Computed values

- heterostructure of monolayer WSe2 on polar monolayer CuBiP2Se6, cells: 2×2 on 1×1, strained to fit: polar layer, polar-layer dipole: away from WSe2, contact side: Cu-free: optB86b-vdW (remark: not checked against measurements) out-of-plane electrostatic potential difference Δφ, vacuum above minus below -0.298 V
- H2S/zb-ZnS(110) (one molecule per top-layer Zn, 1/3 dissociated into SH and H), loss peak (mostly the S-H stretch of weakly hydrogen-bonded SH2 bonded to Zn; the higher in wavenumber of 2 such) in the infrared difference spectrum (after less before, reacting groups only, field normal to the surface, 20 cm-1 line width) of the step S-H* + SiMe3(NMe2) → S-SiMe3* + HNMe2, supercell cross-section 1.2 nm²: r2SCAN+rVV10 (remark: not checked against measurements; the product may have lower forms) loss of infrared intensity per cell, expressed as that of a single line of equal height 16 km/mol